* N dangling bond (backed by two Si and one Ga) near the interface of Si3N4 on the polar faces of Al0.25Ga0.75N, 1.4 Å into the amorphous Si3N4 from interface 1, the metal face, (0001), of Al0.25Ga0.75N against Si3N4: DFT-HSE06 (remark: one site in one model; the carrier is trapped on other atoms nearby; this method missed its lab check) Et − Ev (0/-1), Al0.25Ga0.75N 1.43 eV